Computed values

SbTe2 in C2/m, monoclinic
functional: BEEF-vdW
volume: 36.8 Å³/atom

ZrPd in P4/nmm, tetragonal, keeping the TaPd lattice
functional: PBEsol+SOC
DOS within ~0.2 eV of EF: 0.777 states/eV per atom